First-principles data

Task: estimate the PBEsol result for the B step (close-packed, with a triangular microfacet) on the (111) surface of NiSi2 (fluorite structure, unreconstructed, terrace ending in a whole Si-Ni-Si layer, one layer high, from the vicinal (221) surface with terraces 11.0 Å wide, second lowest-energy edge termination in PBEsol at midway chemical potentials, whose least coordinated atom is Ni with 4 neighbours, with 1 fewer Si atom per period than the crystal and its terraces would have, for the Si atom with 8 neighbours within 2.80 Å).
Answer: z − z_bulk (z along the outward normal of the vicinal surface) 0.06 angstrom and average change from bulk in the lengths of bonds to neighboring atoms 0.4 %

Q: What does ωB97M-V//ωB97X-D3(BJ) give for the unimolecular decomposition of MnO2F(g) to MnO2(g) and F(g) (remark: not checked against measurements; a ground state's spin is unsure)?
A: The bond dissociation energy (BDE) at 0 K is 4.26 eV.

Q: What does r2SCAN + T-matrix and Boltzmann transport give for a substitutional Te dopant in c-Si (q = +1, 1 unpaired spin, defect density 1e20 cm⁻³, without phonon-carrier scattering) (remark: this method missed its lab check on dopants that give free carriers; leaves out scattering by the defect's spin or reorientation; sensitive to a small gap between the defect's levels)?
A: The relative lowering of the 300 K lattice thermal conductivity is 63 % and the extra thermal resistivity at T = 300 K is 10 m K/kW.

Task: estimate the HISS result for Si_2O≡Si dangling bond near the interface in Si(001)/SiO2/HfO2 (0.6 Å into the Si from interface 1, the upper (001) face of Si against SiO2, total charge 0, reaction: Si-H → H in one of that atom's back bonds) (remark: one path at one site in one model; the end is hardly a minimum; the same calculation in HSE06 missed its lab check).
Answer: reverse barrier 0.03 eV and energy difference between final and initial states, E_f − Ei 2.37 eV

Q: What does rev-vdW-DF2 give for Co(CH3CH(CH2)NC(CH3)NCH(CH3)CH3) adsorbed on Co/Si-terminated CoSi(100) (remark: this method missed its lab check)?
A: The ΔE_form (ref. Co(s), CH4(g), NH3(g), H2(g)) is 5.68 eV.

Q: What does LDA give for a rutile cell of 8 TiO2 formula units with 1 Ti replaced with Al and 1 H inserted interstitially (most stable arrangement found, (001)-oriented film, 0% in-plane biaxial strain, P1 symmetry, axes of the ideal rutile cell, a ≤ b, monodomain, clamped-cell response at 0 K) (remark: the same calculation in r2SCAN+rVV10 missed its lab check; r2SCAN+rVV10 missed a lab check of how strain shifts anatase's soft mode; undoped rutile TiO2 comes out much too soft)?
A: The induced out-of-plane polarisation at a field of 1 MV/cm, in the softer sense is 10.25 μC cm⁻² and the volumetric energy storage density (ESD) at 1 MV/cm across the film thickness in the softer bias polarity is 4.97 J/cm³.

Task: estimate the DD-PBE0 on HSE06 geometries result for interstitial H in zinc-blende GaAs in F-43m (charge 0, spin 1/2, about C3v symmetry, nucleus: As with 4 Ga at 2.43 to 2.45 Å, 4.58 Å from the atom with the most spin, mean of 3 alike) (remark: this charge is never the stable one).
Answer: arsenic-75 quadrupolar coupling constant CQ -12.9 MHz and net spin within the atom's Voronoi cell 0.029 electrons

Q: What does HSE06 give for an O vacancy with extra SH, near the a-Al2O3/a-InGaZnO4 interface (0.6 Å deep in a-Al2O3, measured from interface 1) (remark: one site in one model; a lower structure may be missing; the passivant doesn't stay bonded at the defect; includes a wider rearrangement of the stack; an unsure charge correction; not checked against measurements)?
A: The energy gain upon attaching a gas-phase SH radical (EF − E_VBM = 0 in amorphous InGaZnO4) is 3.01 eV.

Q: What does ωB97M-V//ωB97X-D3(BJ) give for the gas-phase ion-pair dissociation e⁻ + WOCl4(AsH3) → WCl4(AsH3)⁺ + O⁻ + e⁻ (remark: not checked against measurements)?
A: The Eth (thermochemical, 0 K) is 11.94 eV.

Q: What does r2SCAN give for an O atom (bonded to 2 In and 2 Zn; 3.69 Å from the defect) at an O vacancy (charge +2; the missing O was bonded to 2 In, 1 Ga and 1 Zn; nearest metals Zn at 2.5 Å, In at 2.5 Å, Ga at 2.7 Å, In at 2.8 Å and Zn at 3.1 Å) in non-crystalline InGaZnO4 (remark: such values missed their lab check; a learned potential made the glass)?
A: The electric quadrupole coupling constant C_Q of the O-17 nucleus is -2.90 MHz and the electric-field-gradient (EFG) asymmetry η is 0.57.

Task: estimate the LAK on r2SCAN geometries result for an O atom (neighbours Ga at 1.82 Å (which has 4 O), Ga at 1.84 Å (3 O), Zn at 2.03 Å (4 O); 3.14 Å from the defect) at an O vacancy holding one H (charge 0; as H on metal; the missing O was bonded to 3 Ga; nearest metals Ga at 1.6 Å, Ga at 1.9 Å, Ga at 2.1 Å, Ga at 3.6 Å and Ga at 3.6 Å) in amorphous Ga-Zn mixed oxide with a molar Ga-to-Zn ratio of 2:1 (remark: a learned potential made the glass; this form is never the stable one in HSE06).
Answer: s-orbital spin population in the atom's PAW sphere 0.003 electrons and spin-up minus spin-down p occupancy of the atom's PAW sphere 0.049 electrons

Q: What does HSE06-D3(BJ)//r2SCAN+rVV10 with a ωB97M-V cluster correction give for the etch step (*O)2SiF2 + CH3F(g) → (*O)SiF3 + *OCH3 (CH3F breaking the Si-O back bond) on SiO2(0001) (α-quartz, 9.7 geminal SiOH/nm²) (1.44 nm² surface cell) (remark: r2SCAN+rVV10 missed its lab check on barriers)?
A: The Ea (from the adsorbed state) is 3.40 eV, the relative TS energy (separated reactants = 0) is 2.99 eV and the Ea,rev (from an intermediate) is 1.50 eV.

Task: estimate the PBEsol result for W at the (11-21)[1-100] symmetric tilt grain boundary in hcp Ru (one solute atom per 0.84 nm²) (remark: the same calculation in r2SCAN missed its lab check).
Answer: segregation energy at the preferred site with respect to the substitutional position in bulk Ru (negative = exothermic) -0.17 eV

Task: estimate the r2SCAN result for interstitial B in MgAl2O4 spinel in Fd-3m (remark: the spin is unsure; a lower state may be missing).
Answer: B local moment for q = -1 (PAW sphere) 0.58 Bohr magnetons and B local moment for q = -2 (PAW sphere) 0.32 Bohr magnetons

Q: What does scalar-relativistic r2SCAN give for the isolated neutral Be–Ca diatomic system (unrestricted formalism, lowest electronic state obtained)?
A: The net number of unpaired electrons at 2.4 Å is 2 and the net number of unpaired electrons at 2.6 Å is 2.

Task: estimate the HSE06 result for an O vacancy with 2 added H atoms near the amorphous Al2O3/bixbyite In2O3(001) interface (4.7 Å deep in bixbyite-phase In2O3, relative to interface 1) (remark: one site in one model; the passivant doesn't stay bonded at the defect; not checked against measurements).
Answer: binding energy (positive if bound) relative to 2 free H atoms (Fermi level at the VBM of bixbyite In2O3) 9.19 eV and binding energy (positive if bound) relative to 2 free H atoms (Fermi level at mid-gap of bixbyite In2O3) 6.59 eV

Task: estimate the r2SCAN+rVV10 result for the reaction SiMe3(NMe2) → SiMe3* + NMe2* (SiMe3(NMe2) = (dimethylamino)trimethylsilane) on 0.50 ML O/W(110) in the (2×1) phase (3-fold hollow sites) (1.13 nm² supercell).
Answer: partial charge of the reacting W atom at the transition state from Bader analysis 0.67 e, partial charge of the reacting O atom at the transition state from Bader analysis -1.35 e, partial charge of the reacting Si atom at the transition state from Bader analysis 2.94 e and partial charge of the reacting N atom at the transition state from Bader analysis -1.23 e

Q: What does harmonic transition-state theory on r2SCAN+rVV10//rev-vdW-DF2 give for formation of adsorbed HCl from IrCl* and H*, leaving Ir*, on Al/Ir-terminated IrAl(110) (remark: the same calculation in rev-vdW-DF2 missed its lab check on barriers)?
A: The log10 of the forward rate constant in site⁻¹ s⁻¹ at 200 °C and unit coverages is -10.5, the log10 of the forward rate constant in site⁻¹ s⁻¹ at 300 °C and unit coverages is -6.3, the log10 of the forward rate constant in site⁻¹ s⁻¹ at 400 °C and unit coverages is -3.3 and the log₁₀(k_−1/s⁻¹), reverse step, per site with θ = 1 for each reacting adsorbate, T = 300 °C is 12.0.

Task: estimate the r2SCAN+rVV10 result for one Kr atom in amorphous AlN (at one cell's bottleneck, in a ring of 5 Al and 5 N atoms, centred 1.48 Å from the nearest atom of the undisturbed glass, closest contact Kr to Al 2.50 Å) (remark: a learned potential made the glass; bonds of the glass change; a lower path may be missing).
Answer: hop distance over the barrier 4.4 angstrom, maximum host-atom displacement between the endpoints of the migration step 1.5 angstrom, Em of that single hop from its higher-energy site (coarser settings) 2.08 eV and activation energy for that single hop out of the deeper well (coarser computational settings) 3.24 eV

Q: What does PBEsol give for La3Ta2N6 in No. 139 (crystal structure from r2SCAN)?
A: The (ρ₀λ)_a, constant mean free path is 24.7 ×10⁻¹⁶ Ω m², the resistivity–mean free path product for transport along c, constant-λ approximation is 327 ×10⁻¹⁶ Ω m² and the ρ·λ (constant-MFP model, with ρ taken as 3/Tr σ) is 35.7 ×10⁻¹⁶ Ω m².

Q: What does harmonic transition-state theory on optB88-vdW//rev-vdW-DF2 give for the reaction CH2CHCCH* → CH2CHCC* + H* on Al/Rh-terminated RhAl(110) (remark: the same calculation in rev-vdW-DF2 missed its lab check on barriers)?
A: The log10(kf/s⁻¹) at 200 °C is 3.5, the log10(kf/s⁻¹) at 300 °C is 5.5, the log10(kf/s⁻¹) at 400 °C is 6.9, the log₁₀(k_−1/s⁻¹), reverse step, per site with θ = 1 for each reacting adsorbate, T = 300 °C is 5.9 and the log10 of the probability of reaction per surface impingement from the gas at 300 °C is 0.0.

Task: estimate the rev-vdW-DF2 result for the dissociation of adsorbed Al(N(CH3)2)I into adsorbed Al(N(CH3)2) and adsorbed I on the Al-terminated Al3Ta(110) surface (remark: this method puts whole depositions too far uphill).
Answer: energy change of the surface reaction, each species adsorbed on its own 0.65 eV

Task: estimate the DD-r2SCAN result for Ru on Hf's site in monoclinic HfO2 in P21/c (in its lowest form at each charge) (remark: not checked against measurements).
Answer: relaxation volume of the defect with charge 0 -1.9 Å3

Q: What does PBE0-D3(BJ)//ωB97X-D3(BJ) give for the unimolecular decomposition of WO2I2(g) to WO2I(g) and I(g) (remark: not checked against measurements)?
A: The bond dissociation energy (BDE) at 0 K is 3.29 eV.

Task: estimate the r2SCAN result for an O atom (bonded to 1 In and 2 Ga; 1.66 Å from the defect) at interstitial H (charge +1; as a hydroxyl; nearest metals Ga at 2.4 Å, Ga at 2.5 Å, Ga at 2.5 Å, Ga at 2.7 Å and In at 3.2 Å) in a-In–Ga–Zn–O with cation ratio In:Ga:Zn = 1:3:2 (remark: such values missed their lab check; a learned potential made the glass; the sign means little, as η is near 1).
Answer: electric quadrupole coupling constant C_Q of the O-17 nucleus 3.80 MHz and electric-field-gradient (EFG) asymmetry η 0.98

Q: What does LAK on r2SCAN geometries give for an O atom (bonded to 1 Ga and 2 Zn; 3.42 Å from the defect) at an O vacancy (charge 0; the missing O was bonded to 1 Ga and 3 Zn; nearest metals Ga at 1.6 Å, Zn at 1.8 Å, Zn at 2.5 Å, Zn at 2.7 Å and Ga at 3.6 Å) in amorphous Ga-Zn mixed oxide with a molar Ga-to-Zn ratio of 1:1 (remark: such values missed their lab check; a learned potential made the glass; the sign means little, as η is near 1)?
A: The electric quadrupole coupling constant C_Q of the O-17 nucleus is -3.28 MHz.

Task: estimate the harmonic transition-state theory on r2SCAN+rVV10//rev-vdW-DF2 result for the reaction cyclo[CH(SiI)CHCHCHCH]* → (Cp)* + SiI* on Si-terminated TaSi2(10-12) (remark: the same calculation in rev-vdW-DF2 missed its lab check on barriers; only an estimate, as no saddle converged).
Answer: log10(kf/s⁻¹) at 200 °C 6.1, log10(kf/s⁻¹) at 300 °C 7.5, log10(kf/s⁻¹) at 400 °C 8.5 and log₁₀(k_−1/s⁻¹), reverse step, per site with θ = 1 for each reacting adsorbate, T = 300 °C 5.3

Task: estimate the r2SCAN+rVV10 result for pseudomorphic Ni on bare Ta-terminated theta-TaN(0001) (3 atomic layers thick) (remark: the slab's magnetism may be an artefact).
Answer: work function 4.42 eV, d_min(first layer–Ta_sub) 2.59 angstrom, Bader partial charge per atom in the first layer -0.42 e, size of the outermost atomic layer's Hirshfeld spin moment, per atom 1.02 Bohr magnetons and d-band center (εd) of the topmost layer relative to EF -1.76 eV

Task: estimate the r2SCAN+rVV10 result for ZrO2:Ce (Pca2₁, Ce on 6.25% of cation sites) ((001) film, in-plane biaxial strain 0%, a single quasi-random Zr30Ce2O64 configuration) (remark: not checked against measurements).
Answer: εr^S (static, mean) 26.3, static dielectric constant normal to the film at fixed strain 28.8, average high-frequency dielectric constant ε∞ 5.19, static dielectric tensor component ε11 at fixed strain, with 1 along the long axis a 22.3, ε22^S (static) 27.9 and static dielectric constant parallel to the polarization axis c at constant strain 28.8

Task: estimate the ωB97M-V//ωB97X-D3(BJ) result for the gas-phase dissociative electron attachment e⁻ + Co(MeCp)(CO) → Co(CO)⁻ + MeCp (remark: not checked against measurements; spin-contaminated).
Answer: Eth (thermochemical, 0 K) 3.13 eV

Q: What does HSE06 give for an O atom (bonded to 2 Al at 1.74 to 2.12 Å and 1 Hf at 1.99 Å; 0.5 Å into the amorphous Al2O3 from the interface) in a stack of amorphous HfO2 film on amorphous Al2O3 (remark: one small model of the interface)?
A: The ground-state IAO charge of O is -0.81 e.

Q: What does PBEsol give for the Au impurity on the (111) surface of Ni in No. 225 (Au substituting for an edge Ni atom of the close-packed B-type step (triangular microfacet) on unreconstructed vicinal (332), terrace width 11.3 Å, one Au per 7.3 Å of step)?
A: The z − z(unrelaxed step edge) is 0.17 angstrom, the in-plane offset Δx from the unrelaxed step edge in the step-down direction is 0.09 angstrom and the minimum Au-Ni distance is 2.52 angstrom.